{"compound": "TiFe", "space_group": "Pm-3m", "system": "vacancy: Fe", "method": "r2SCAN, with the LDA for the positron, unrelaxed", "positron lifetime τ(V_Fe) [ps]": 171}